| Formula | Space group | Case | Functional | Remark | Result | measured |
|---|---|---|---|---|---|---|
| HfMoTe4 | Pmn21 | - | r2SCAN+D4 | - | density 7.37 g/cc; total density of states (TDOS) at E_F 0.421 per eV per atom | - |
| paracelsian-type SrGa₂Si₂O₈ | - | - | r²SCAN | - | shear elastic modulus 35 GPa; tensile modulus 92 GPa | - |
| PdCu₅AlAs₂ | R3m, #160 | - | r²SCAN | - | shear elastic modulus 15 GPa; tensile modulus 42 GPa | - |
| Al₄SnO₈(101̄) | P1̄, #2 | on: cation | r²SCAN | with the NH3 split | E_ad of NH₃ on a metal(loid) cation -1.31 eV | - |
| V₄TcRu | Cmmm, #65 | - | r²SCAN | - | K_0 250 GPa | - |
| ordered AgSe₀.₅S₀.₅ | I4̄2d, #122 | - | r²SCAN | - | density 5.63 g/cc; decomposition energy (negative if stable) 207 meV/atom; cohesive energy (E_coh) 2.70 eV/atom; total density of states (TDOS) at E_F 0.90 per eV per atom | - |
| MgGa₂TeSe₃ | P1, #1 | - | r2SCAN+rVV10 | - | shear elastic modulus 20 GPa; tensile modulus 51 GPa | - |
| cubic indium sesquioxide | - | non-spin-polarized | r²SCAN | - | ΔE_f -1.9 eV/atom | In2O3 (cubic, Ia-3): formation enthalpy = -925.79 kJ/mol, or -1.919 eV/atom (298.15 K) |
| Mg₄InSbTe₄ | Cmc2₁, #36 | - | HSE | - | magnetization M 0.0 Bohr magnetons per atom | - |
| CsV₆Sn₂Sb₄ | C2/m, #12 | - | r2SCAN+rVV10 | - | density 6.29 g/cc; decomposition energy (negative if stable) 76 meV/atom; cohesive energy (E_coh) 3.97 eV/atom; total density of states (TDOS) at E_F 0.49 per eV per atom | - |
| AuBe₇Si(0001) | P3̄m1, #164 | - | r²SCAN | - | specific surface energy 0.3 J/m² | - |
| Hg3Ti5Br4Cl6 | Cm | - | rev-vdW-DF2 | - | magnetization M 0.0 Bohr magnetons per atom | - |
| Mg3Ni4ScTi8O24 | R-3 | - | r²SCAN | - | ΔE_f -2.9 eV/atom | - |
| TiRh₃Ga₂ | P4/nmm, #129 | - | r2SCAN-L | - | ΔE_f -0.8 eV/atom | - |
| La₃Si₆N₁₁ | P4bm, #100 | - | HSE | - | calculated E_g^dir 4.28 eV | - |
| Ti(SO4)(OH)2 | Pnma | - | HSE | - | calculated bandgap energy 4.6 eV | - |
| α2-trititanium aluminide | - | - | r²SCAN | - | density 4.28 g/cc; decomposition energy (negative if stable) -41 meV/atom; cohesive energy (E_coh) 4.70 eV/atom; total density of states (TDOS) at E_F 0.53 per eV per atom | density = 4.2 g/cm³ |
| (SF₆)(F₂) | R3̄, #148 | (011̄2) surface | r2SCAN+rVV10 | perhaps lowered by a distortion | specific surface energy 0.1 J/m² | - |
| CsCuTeS₃ | C2/m, #12 | - | r2SCAN+rVV10, with faces that a learned potential relaxed and DFT didn't | - | formation energy of a 5 nm nanoparticle from MLIP-relaxed slabs (no DFT relaxation) -0.430 eV/atom | - |
| TlCa2NbO6 | P21/c | neutral O vacancy, O-rich | GGA-PBEsol | - | ΔE_f 2.5 eV | - |
| Li₃B₁₃N₁₃(101) | Pm, #6 | - | r2SCAN+rVV10 | - | specific surface energy 0.4 J/m² | - |
| CuBe₂InTe₄ | I4̄2m, #121 | - | HSE06+D3 | - | ΔE_f -0.4 eV/atom | - |
| Cu₂WTe₄ | P4̄2m, #111 | - | r2SCAN+rVV10 | - | calculated bandgap energy 0.5 eV | - |
| Sr₁₃Nd₃Al₈Ta₈O₄₈ | P1, #1 | - | r²SCAN | 4f moments left out; the magnetic order is undecided | maximum magnetic moment on an individual atom 0.30 μ_B; magnetic polarization J 0.00 T; E(lowest non-FM order) − E(FM) -4 meV per magnetic atom | - |